crystal  system  theory  remark  electron optical mass (pristine host, rigid-band model, same carrier concentration) [m0]  unscreened plasmon energy of the undoped host at matched electron density in the rigid-band approximation (RBA) [eV]
S-doped BP (F-43m, 6.7×10²⁰ cm⁻³, 1.56% of P sites substituted)  periodic array of neutral dopants, at the undoped r2SCAN lattice, no spin-orbit coupling  TASK on r²SCAN geometries  the same calculation in HSE06 missed its lab check  0.352  1.62